{"compound": "Cu₅CrCl₁₂", "space_group": "C2/m", "method": "r²SCAN+U+rVV10", "E above hull [meV per atom]": 15, "ρ_calc [g/cm³]": 3.53}
{"compound": "C₁₁H₁₈EuI₂N₄O₃", "space_group": "P-1", "method": "r²SCAN+rVV10", "computed direct gap E_g^dir [eV]": 0.09, "computed band gap in the presence of spin-orbit coupling [eV]": 0.08}